Calculated properties

| formula | space group | case | method | remark | result |
|---|---|---|---|---|---|
| interstitial molecular H2 in amorphous In-Ga-Zn-O with In:Ga:Zn of 1:1:2 | - | electron chemical potential at the CBM, H2 gas reservoir | HSE06 | a learned potential made the glass; not checked against measurements | standard deviation of the formation energy across sites next to voids where H2 remains intact (q = 0) 0.15 eV |
| InAs | F-43m, #216 | B_In at the ISF on the (111) plane, net charge 0, measured from its energy on the bulk site | PBEsol on rescaled r2SCAN geometries (VASP) | not checked against measurements | E_seg (hexagonal stacking, 0.4 Å from the fault midplane toward the cation face) 0.024 eV; relative energy of the site in a hexagonally stacked layer 3.1 Å from the fault centre towards the anion-terminated face 0.054 eV; relative energy of the site with local cubic stacking 4.0 Å from the fault midplane on the cation-face side -0.020 eV |
| monoclinic As2Se3 | - | nitrogen interstitial defect, atoms exchanged with reservoirs of the pure elements | HSE06 | a lower state may be missing; not checked against measurements | E_form (E_F at midgap) 2.14 eV; stable charge state q at midgap E_F -1 e; defect formation energy of the -1 charge state for E_F at the valence band edge 3.17 eV |
| EtI adsorbed on α-cristobalite SiO2(101) with 4.9 single silanols per nm² | - | coverage 0.61 per nm², intact | r2SCAN+rVV10 | - | adsorbate net charge from Bader analysis 0.05 e; adsorption-induced change in vacuum level, ΔE_vac -0.05 eV |
| monoclinic HfO2(-111) hydroxylated to 2.3 bridged and 2.3 terminal OH groups/nm² | - | O atom (in C2F3O2; bonded to C, and to Hf of the surface; one of 2 alike) of reacted CF3COOH (split into C2F3O2 (on Hf) and H (on O)), adsorbate coverage of 0.76 per nm² | PBEsol ΔSCF on r2SCAN+rVV10 geometries | not checked against measurements; other products may be lower | O 1s CLS vs. C-bonded O in gas-phase CF3COOH -1.82 eV |
| clean Rh(111) | - | C atom (bonded to 3 H and N; one of 8 alike) of intact adsorbed Hf(NMe2)4, adsorbate coverage of 1.01 per nm² | PBEsol ΔSCF on r2SCAN+rVV10 geometries | not checked against measurements | C 1s XPS chemical shift vs. C bonded to 3 H and N in tetrakis(dimethylamido)hafnium vapor with the work function of the adsorbate-free surface added -0.27 eV |
| low-density non-crystalline InGaZnO4 (mass density 5.53 g/cm³) | - | O atom (bonded to 2 In and 1 Ga; 3.44 Å from the defect) at an O vacancy (charge +2; the missing O was bonded to 1 In and 2 Ga; nearest metals In at 2.3 Å, Ga at 2.5 Å, Zn at 2.9 Å, Ga at 3.1 Å and Ga at 3.5 Å) | r2SCAN | such values missed their lab check; a learned potential made the glass | NQCC C_Q for ¹⁷O 5.01 MHz; η_Q 0.53 |
| CH3C(CH2)CH3* dissociation to CH3C(CH)CH3* + H* at the (110) surface of tungsten | - | - | optB88-vdW//rev-vdW-DF2 | the same calculation in rev-vdW-DF2 missed its lab check | forward activation barrier from the adsorbed reactant 0.47 eV; apparent activation energy relative to the gas-phase reactant -1.11 eV |
| otherwise H-covered 4H-SiC(000-1) with bilayer steps | - | reaction Br* + H* → HBr(g) (recombinative desorption) at an atom of a step's edge and a top atom bonded to it (Si-Br and C-H), 2.62 nm² cell | r2SCAN+rVV10 | the saddle may be that of another motion | d(Br–H) at the TS (bond formed) 1.42 Å; TS bond length of the C–H bond that is cleaved 3.89 Å; TS bond length of the Si–Br bond that is cleaved 3.18 Å; lower bound on the imaginary vibrational wavenumber of the transition state 164 cm^-1 |
| V- and N-doped o-Hf0.5Zr0.5O2 (Pca2₁), V on 6.25% of cation sites and N on 3.12% of anion sites | - | fully relaxed (zero stress), one Hf15Zr15V2O62N2 SQS realization, single ferroelectric domain, Voigt axes 1 ∥ long lattice vector and 3 ∥ P counted from fluorite | r2SCAN+rVV10 | not checked against measurements; functionals disagree widely | piezoelectric charge constant d33 -2.1 pm/V; d33,f of a substrate-clamped film along the c axis -4.51 pm/V |
| Si | Fd-3m, #227 | copper interstitial at the extrinsic Frank partial, Burgers vector 1/3⟨111⟩, line along ⟨110⟩, fault plane (111), core structure: 5/7 ring, with every atom fourfold, one defect per 15.4 Å of line | r2SCAN | this method missed its lab check | defect–dislocation binding energy at E_F = E_V + 0.16 eV, positive for attraction 0.60 eV; defect–dislocation binding energy at E_F = E_V + 0.42 eV, positive for attraction 0.62 eV |
| amorphous Al2O3 with 7.2 OH/nm² | - | reaction WF6 → WF5* + F* at a full inhibitor layer of bis(dimethylamino)dimethylsilane (bound by SiMe2(NMe2)2 + H* → SiC4H12N* + C2H7N; 1.8 per nm²), less one molecule per cell,, in-plane cell area 1.11 nm², pressure of the gas 10 Pa | transition-state theory on optB88-vdW//r2SCAN+rVV10 | not checked against measurements; from a constrained structure, not a true saddle; one patch of a glass that a learned potential made; other bonds change too; the product can fall back, so it assumes a further step that takes 1 s; the slab has a lower form; the top may be a constrained point on the way into the layer; with estimated vibrations | log10(r_net / s⁻¹) per site at 250 °C, competing reactions neglected 1.3; log10(r_net / s⁻¹) per site at 400 °C, competing reactions neglected 0.0; log10(r_net / s⁻¹) per site at 550 °C, competing reactions neglected -2.3 |
| the reaction MoO(C2H4)Cl3* → MoOCl3* + C2H4* on Mo(110) | - | - | rev-vdW-DF2 | this method puts whole depositions too far uphill | surface reaction energy ΔE, each adsorbate in its own cell -0.85 eV |
| gas-phase dissociative ionization e⁻ + Al(EtCp)Me2 → Al(EtCp)Me + CH3⁺ + 2 e⁻ | - | - | B2GP-PLYP-D3(BJ)//ωB97X-D3(BJ) | not checked against measurements | thermochemical threshold at 0 K 13.00 eV |
| clean Ru(0001) | - | reaction C3H8ClSi* + H2O → SiMe3Cl + OH* at a full inhibitor layer of chlorotrimethylsilane (bound by SiMe3Cl → SiC3H8Cl* + ½ H2; 1.9 per nm²), in-plane cell area 1.57 nm² | rev-vdW-DF2//r2SCAN+rVV10 | r2SCAN+rVV10 missed its lab check on layers' densities and losses; a barrierless path may exist; other bonds change too; some of the layer's molecules broke further as it was packed; the reference surface relaxed to a lower form; the surface rearranged as it relaxed | largest on-path barrier, referenced to a local minimum along the path 0.60 eV |
| a shorted capacitor of wurtzite Al0.67Sc0.33N (0001) between Pt(111) electrodes | - | 8 cation planes thick, ordered alloy with zigzag chains of the rarer cation, fcc Pt strained to fit the film, abrupt single-domain model, with 1/3 N added for each outermost cation at its top interface, polarized away from the top interface, planes counted from the interface that the polarization points away from | r2SCAN+rVV10 | not checked against measurements | cation–anion polar displacement along the film normal in cation plane 7 0.50 Å; cation–anion polar displacement along the film normal in cation plane 8 0.55 Å |
| clean wz-ZnO(10-10) surface | - | surface O atom (bonded to 3 Zn, and to Hf of the adsorbate; level with the adsorbate-free surface's top heavy atom) beside the adsorbed product of the step Hf(NEtMe)4 → Hf(NEtMe)3* + NEtMe*, adsorbate coverage of 0.75 per nm² | HSE06 ΔSCF on r2SCAN+rVV10 geometries | its lab check passed, but had no case like this; the product may have lower forms | O 1s binding energy (referenced to the vacuum level of the adsorbate-free surface, calibrated to one measured line) 535.19 eV; oxygen 1s core-electron binding energy shift (ΔCEBE) from the same level in the substrate -0.18 eV |
| the aqueous oxidation of the Si-B bond of Si(OH)3-BH3⁻ (a cluster model of boron-doped silicon) by H2O2 | - | 3 further explicit waters, etchant at 1 mol/L, one-step oxidation | DLPNO-CCSD(T)/CBS//B3LYP-D4 plus ωB97M-V/SMD solvation | this method missed its lab check; the change with temperature is unreliable; B3LYP-D4 and ωB97M-V disagree, so the saddle may be misplaced | log10 of the Eyring rate constant per bond (s⁻¹) at 80 °C and 1 M etchant -6.6 |
| slab model of the tetragonal Hf0.5Zr0.5O2 (110) surface (P42/nmc, free-standing, 6 cation layers) | - | -3% equibiaxial strain, adsorbate-free, plane-by-plane Hf/Zr alternation, hkl relative to a 3.6 × 3.6 × 5.2 Å cell | r2SCAN+rVV10 | the same calculation in HSE06 missed its lab check; it may have no barrier to the lower form; only metastable; the k-mesh can miss a band edge | average bulk-referenced IP of the two surfaces 8.29 eV |
| gas-phase reaction SiH3Cl → SiHCl + H2 | - | - | transition-state theory on PBE0-D3(BJ) | not checked against measurements | log10(k∞/s⁻¹) at 200 °C -13.6; log10(k∞/s⁻¹) at 300 °C -8.8; log10(k∞/s⁻¹) at 400 °C -5.3 |
| reaction VOBr(g) → VBr(g) + O(g) | - | - | ωB97M-V//ωB97X-D3(BJ) | not checked against measurements; unsure, as CCSD(T) disagrees | D_0 6.29 eV |
| reaction Ir(Cp)* + H* → Ir* + CpH* on Ir(111) | - | - | r2SCAN+rVV10//rev-vdW-DF2 | this method puts whole depositions too far uphill | surface reaction energy ΔE, each adsorbate in its own cell 1.04 eV |
| Σ25 (430)[001] symmetric tilt grain boundary in rock-salt ZrN | - | - | RPBE | not checked against measurements; may depend on the cell's size | work of separation of the interface 1.98 J m⁻² |
| gaseous Hf(SiH3)(OMe)2 | - | name: dimethoxo(silyl)hafnium | ωB97M-V//ωB97X-D3(BJ) | not checked against measurements | IP_ad 6.05 eV |